Computed values

We ran HSE06 on Cl replacing O in the TiN(001)/m-HfO₂(010)/TiN(001) stack with 3.7 additional O per square nanometre (within the monoclinic HfO₂ layer, d = 10.2 Å from the electrode's outermost plane, interface 1, 3 Hf neighbours, 9.4×10¹³ cm^-2) (remark: one site in one model; the charge is unsure) and found that its defect charge state in electronic equilibrium with the electrode is 1 e.